First-principles data

compound & case & functional & remark & new O-Si bond length in the product [angstrom] & new H-Ge bond length in the product [angstrom] \\
\hline
clean Si(001)-2x1 & reaction H2O(g) → OH* + H* (dissociative adsorption; OH goes to the Si atom and H to the Ge atom) at neighbouring atoms of two dimers in one row (bare Si and bare Ge), lateral cell area of 2.36 nm² & r2SCAN+rVV10 & the path was followed in a higher electronic state & 1.65 & 1.53 \\